At the r2SCAN+D3(BJ) level, Rb4GaVF12 in P-3m1 (-3% uniaxial strain along [0001]) shows a theoretical bandgap of 1.16 eV. At the PET-MAD-S 1.6 (machine-learned potential) level, BCTiW in R3m, #160 shows a G_Hill of 161.0 GPa, an E_Hill of 396.5 GPa, an elastic modulus C11 of 463.2 GPa, an elastic modulus C12 of 135.8 GPa, an elastic modulus C13 of 155.7 GPa and an elastic modulus C33 of 393.2 GPa. According to DFT-PBE, tetragonal LaOCl in P4/nmm (+3% biaxial strain in the (001) plane, other dimensions held) has an average nearest-neighbor distance of 2.700 angstrom, a minimum distance from O to its nearest neighbors of 2.428 angstrom and a maximum distance from O to its first-shell neighbors of 2.428 angstrom. At the DFT (LDA) level, Ga4N3As in P3m1 shows a formation enthalpy of -0.43 eV/atom.